Q: What does SCAN give for tetragonal HgNa2SiS4 in I-42m, No. 121 ([110] axis strained uniaxially by -3%)?
A: The calculated energy band gap is 1.60 eV.

Task: estimate the HSE result for tetragonal GaPt2Ti3 in P4/mmm, No. 123.
Answer: E_form -0.83 eV/atom

Q: What does PET-MAD-S 1.6 (machine-learned potential) give for BaMg2O3 in Immm (at 8 GPa)?
A: The mean atomic volume is 12.4 A^3/atom.

Task: estimate the RPA@r2SCAN result for orthorhombic Na3KC4N4 in Fmm2, No. 42.
Answer: E_form -0.38 eV/atom